DFT results

## nickel diarsenide (C2/c), +3% strain along [001], no Poisson relaxation
PET-OMAD-S (machine-learned potential) results
remark: without LO-TO splitting
maximum zone-center phonon frequency (no LO-TO splitting): 292 cm^-1

## Ca3NAs (Pm-3m)
DFT-r2SCAN results
remark: without LO-TO splitting
maximum zone-center phonon frequency (no LO-TO splitting): 375 cm^-1